When HfPdSi [Pnma] is calculated with r²SCAN, the density is 10.81 g/cm³, the E_compound − E_competing phases is -82 meV per atom, the atomization energy per atom is 6.02 eV per atom and the density of states at the Fermi level is 0.06 per eV per atom.
We ran r²SCAN on Mg5TeSe4 [I-4m2] and found that its density is 3.39 g/cm³, its E_compound − E_competing phases is 16 meV per atom and its atomization energy per atom is 3.47 eV per atom.
Experimentally, LiInSe2 (Pna21) has a density of 4.47 g/cm³ (orthorhombic). We ran r2SCAN+rVV10 on LiInSe₂ [Pna2₁] and found that its density is 4.48 g/cm³, its E_compound − E_competing phases is -54 meV per atom and its atomization energy per atom is 3.44 eV per atom.
We ran HSEsol on CaPb₇Al₁₆Te₃₂ [I422] and found that its density is 5.75 g/cm³ and its E_compound − E_competing phases is 6 meV per atom.
We ran r²SCAN on Hf₃ZnN [Cmcm] and found that its density is 12.53 g/cm³, its E_compound − E_competing phases is -48 meV per atom, its atomization energy per atom is 6.05 eV per atom and its density of states at the Fermi level is 0.61 per eV per atom.
We ran r²SCAN on SmCoSi₂ [Cmcm] and found that its density is 6.61 g/cm³, its E_compound − E_competing phases is 6 meV per atom and its density of states at the Fermi level is 0.46 per eV per atom.
We ran HSE06 on Sr₇CdTi₆Ir₂O₂₄ [P2] and found that its density is 6.28 g/cm³ and its E_compound − E_competing phases is 27 meV per atom.
We ran r2SCAN+rVV10 on Y₄BBr₅ [C2/m] and found that its density is 4.76 g/cm³, its E_compound − E_competing phases is 1 meV per atom, its atomization energy per atom is 4.76 eV per atom and its density of states at the Fermi level is 0.39 per eV per atom.
In experiments on As2Se5 (amorphous, glass), the density is 4.53 g/cm³. When As2Se5 [P-1] is calculated with r²SCAN, the density is 3.99 g/cm³, the E_compound − E_competing phases is 47 meV per atom and the atomization energy per atom is 2.68 eV per atom.
We ran r²SCAN on Ca₃Sc₄O₉ [R3] and found that its density is 3.57 g/cm³, its E_compound − E_competing phases is 81 meV per atom and its atomization energy per atom is 6.55 eV per atom.
We ran r²SCAN on ErNiAl₂ [Cmcm] and found that its density is 6.75 g/cm³, its E_compound − E_competing phases is -35 meV per atom and its density of states at the Fermi level is 0.39 per eV per atom.
When Sr₃Ga₃Ge₂TaO₁₄ [P321] is calculated with r²SCAN, the density is 5.43 g/cm³, the E_compound − E_competing phases is -18 meV per atom and the atomization energy per atom is 5.62 eV per atom.
When MoPdSi [Pnma] is calculated with r²SCAN, the density is 8.96 g/cm³, the E_compound − E_competing phases is 167 meV per atom, the atomization energy per atom is 5.16 eV per atom and the density of states at the Fermi level is 0.50 per eV per atom.
We ran r²SCAN on CuGaSeS [Cc] and found that its density is 5.04 g/cm³, its E_compound − E_competing phases is 5 meV per atom and its atomization energy per atom is 3.69 eV per atom.
When CaPtAl₃ [I4mm] is calculated with r²SCAN, the density is 5.35 g/cm³, the E_compound − E_competing phases is 85 meV per atom, the atomization energy per atom is 4.45 eV per atom and the density of states at the Fermi level is 0.39 per eV per atom.
We ran r2SCAN+rVV10 on Rb₃ScV₂O₈ [P3̄m1] and found that its density is 3.90 g/cm³, its E_compound − E_competing phases is -32 meV per atom and its atomization energy per atom is 5.61 eV per atom.
Experiment gives Te2O5 (P21) a density of 5.69 g/cm³. When Te2O5 [P21] is calculated with r2SCAN+rVV10, the density is 5.78 g/cm³, the E_compound − E_competing phases is -1 meV per atom and the atomization energy per atom is 3.81 eV per atom.
We ran r2SCAN+rVV10 on CaMn₂F₆ [P3̄1m] and found that its density is 3.56 g/cm³, its E_compound − E_competing phases is 47 meV per atom and its atomization energy per atom is 4.93 eV per atom.
When In₃₁VTe₁₆S₃₂ [Cm] is calculated with r2SCAN+rVV10, the density is 4.50 g/cm³, the E_compound − E_competing phases is 51 meV per atom and the atomization energy per atom is 3.44 eV per atom.
When Fe₂Ge₃O₈ [P4₃2₁2] is calculated with r2SCAN+U, the density is 5.30 g/cm³ and the E_compound − E_competing phases is 35 meV per atom.
We ran r²SCAN on 1:2 ordered perovskite Ba₃CaNb₂O₉ and found that its density is 5.87 g/cm³, its E_compound − E_competing phases is -57 meV per atom and its atomization energy per atom is 6.36 eV per atom.
We ran r2SCAN+rVV10 on SrAg₈Ga₄ [I4/mmm] and found that its density is 8.76 g/cm³, its E_compound − E_competing phases is 52 meV per atom, its atomization energy per atom is 3.17 eV per atom and its density of states at the Fermi level is 0.26 per eV per atom.
When FeRe₂O₈ [C2/m] is calculated with r²SCAN, the density is 5.23 g/cm³, the E_compound − E_competing phases is 0 meV per atom, the atomization energy per atom is 5.57 eV per atom and the density of states at the Fermi level is 0.08 per eV per atom.
We ran r2SCAN+rVV10 on In₃₁CrTe₁₆S₃₂ [Cm] and found that its density is 4.52 g/cm³, its E_compound − E_competing phases is 55 meV per atom and its atomization energy per atom is 3.41 eV per atom.